[transition-state theory with Eckart tunneling on PW6B95-D3(BJ)//ωB97X-D3(BJ)] silyl-transfer reaction MoO2F2 + SiHCl3 → MoO2(SiCl3)F + HF in the gas phase (remark: not checked against measurements): log10 of the high-pressure-limit rate constant (cm³ molecule⁻¹ s⁻¹) at 100 °C = -39.4, log10 of the high-pressure-limit rate constant (cm³ molecule⁻¹ s⁻¹) at 200 °C = -34.2, log10 of the high-pressure-limit rate constant (cm³ molecule⁻¹ s⁻¹) at 300 °C = -30.8, log10 of the high-pressure-limit rate constant (cm³ molecule⁻¹ s⁻¹) at 400 °C = -28.3
[transition-state theory on rev-vdW-DF2//r2SCAN+rVV10] AlN(0001) with a mixed 3:1 NH2:NH3 termination, one group on every top Al atom, reaction Ru(PhEt)(Et-chd) → Ru(PhEt)* + Et-chd (Ru(PhEt)(Et-chd) = (1-ethyl-1,4-cyclohexadiene)(ethylbenzene)ruthenium), 1.00 nm² supercell, gas pressure 10 Pa (remark: this method missed its lab check on sticking probabilities; a lower path may exist; an upper limit; crowded by its periodic images; from a constrained structure, not a true saddle; the polar slab has an unscreened field; the product isn't quite the equation's; with estimated vibrations): log10(r_net / s⁻¹) per site at 150 °C, competing reactions neglected = -21.5, log10(r_net / s⁻¹) per site at 250 °C, competing reactions neglected = -18.1, log10(r_net / s⁻¹) per site at 350 °C, competing reactions neglected = -15.8, log10(r_net / s⁻¹) per site at 450 °C, competing reactions neglected = -14.1
[B2GP-PLYP-D3(BJ)//ωB97X-D3(BJ)] gaseous MoCl⁻, septet, anion of: molybdenum monochloride (remark: the quintet is spin-contaminated, so the true gap may differ much; a ground state's spin is unsure): spin-state electronic energy gap (quintet minus septet) = 0.18 eV
[ωB97M-V/SMD//B3LYP-D4] intermediate in the aqueous oxidation of the Si-H bond of Si(SiH3)2F-H (a cluster model of silicon) by HO2⁻, 3 further explicit waters, etchant at 1 mol/L, multistep oxidation; at this point: adduct: Si-H Wiberg bond order (bond to the leaving group) = 0.88, central Si atomic charge (IAO) = 0.79 e, leaving-hydrogen IAO charge = -0.18 e, Wiberg bond order of the new Si–O bond = 0.47
[r2SCAN+rVV10] Cl-terminated Si0.5Ge0.5(100)-(2×1) (one Cl per dimer atom), surface Cl atom (bonded to Si; 0.1 Å below the surface's top heavy atom; one of 4 alike) (remark: one random arrangement of the alloy): chlorine–silicon bond length = 2.05 Å
[PBE0-D3(BJ)//ωB97X-D3(BJ)] the reactant complex of the gas-phase protolysis MoO2Cl2 + CH3OH → MoO2(CH3O)Cl + HCl, singlet (remark: not checked against measurements): enthalpy at 298 K with respect to the infinitely separated reactants = -41.4 kJ mol⁻¹
[transition-state theory on r2SCAN+rVV10] clean (0001) facet of Co, reaction MoOF4 → MoF4* + O*, 0.84 nm² supercell, gas pressure 10 Pa (remark: this method missed its lab check on sticking probabilities; a higher saddle may lie on the way; a lower path may exist; a structure isn't fully relaxed; the adsorbed molecule has a nearly broken bond; with estimated vibrations): log10(ν / s⁻¹) of the reaction out of the adsorbed state at 250 °C = 13.1, log10 of the forward rate constant from the adsorbed state (s⁻¹) at 250 °C = 5.2
[DFT-HSE06] wurtzite GaN (space group P63mc), Mg on Ga's site, in its lowest form at each charge (remark: not checked against measurements): transition level ε(0/-) measured from the VBM = 0.22 eV, dε(0/-1)/dP, referenced to the VBM = 1 meV/GPa, pressure coefficient of the (0/-1) transition level relative to the conduction band, as depth below the CBM = 37 meV/GPa [measured: GaN (2H, P63mc): defect level above the valence band 160 meV (for Mg, 298 K, acceptor)]